First-principles data

* TiNb3O8 [Immm], under 8 GPa pressure: r2SCAN longest distance from Nb to its first shell of neighbours 2.148 Å, change in volume -2.984 %
* NbZrN2 [P4/mmm], in the HfZrN2 lattice: WC (remark: doubtful: the k-mesh, or the interpolation on it, may be too coarse) density of states within about 0.2 eV of the Fermi level 0.471 states/eV per atom, mean Fermi velocity 7.852 10⁵ m/s
* Sn2SSe, 2D sheet: PBEsol ionization potential 4.31 eV
* Ag, +3% [110] uniaxial strain: MACE-MPA-0 (machine-learned potential) energy relative to the unstrained cell 2.880 meV/atom, uniaxial stress, positive in tension 1.508 GPa
* Pd2Au3Cu2Si3 [P2/m]: PBEsol lattice constant a 5.829 Å, lattice constant b 2.836 Å, lattice constant c 9.480 Å, density 11.11 g/cm³, mean distance to the nearest neighbour 2.458 Å, β of the conventional cell 104.5 °
* GeSiC2 [P3m1]: PBEsol lattice constant a 3.150 Å, lattice constant c 10.33 Å, density 4.668 g/cm³, mean distance to the nearest neighbour 1.913 Å, shortest distance from Ge to its first shell of neighbours 1.943 Å, longest distance from Ge to its first shell of neighbours 1.993 Å
* Ni4Si3Ge [Pm], -3.6% biaxial strain parallel to (010): PBEsol (remark: doubtful) energy relative to the unstrained cell 15.81 meV/atom
* Cd3S2Te [I-4m2]: PET-OMAD-S (machine-learned potential) bulk modulus 52 GPa
* TiTaNb2N4 [P3m1], -3% biaxial strain parallel to (0001): PBEsol volume 9.7 Å³ per atom
* Cd2STe [R3m]: PBEsol volume 29.3 Å³ per atom
* Si2GeO6 [C222]: PBE0@PBE computed smallest direct gap 7.392 eV
* Al2B2N3As [Pmm2], at 6 GPa: rVV10 volume 12.4 Å³ per atom